Calculated properties

Sr2SnI3 in P-3m1, trigonal by r2SCAN+rVV10 => first-stage gravimetric iodine release capacity 18.8 %
Cs2SnI4 in Cmce, orthorhombic by r2SCAN+rVV10 => first-stage gravimetric iodine release capacity 28.4 %